First-principles data

[PET-OMAD-S (machine-learned potential)] Al2As3Ga in Imm2: average κL at room temperature = 35.20 W m⁻¹ K⁻¹, mean phonon thermal conductivity κph at room temperature, excluding phonon-isotope scattering = 35.53 W m⁻¹ K⁻¹
[DFT (PBEsol)] B3 AlP, +0.8% [001] uniaxial strain: νH = 0.273, longitudinal wave velocity of the polycrystalline aggregate = 7.918 km/s, speed of sound (shear waves, polycrystal) = 4.424 km/s, Debye temperature derived from elastic moduli = 535.9 K; vs measured: unstrained AlP (F-43m): Debye temperature = 687 K (300 K)